Computed values

Compound & Symmetry & System & Method & Remark & Calculated gap between filled and empty levels [eV] \\
\hline
Ga5Al3P5As3 & P1 & neutral Ga vacancy (site 3 of 5), 32-atom cell & DFT (PBEsol) & doubtful: the moment doesn't fit the electron count, so bands are partly filled on this k-mesh & 0.000 \\